- PtMoSe2Te2 (space group Pm, no. 6): r2SCAN+rVV10 formation energy -0.24 eV/atom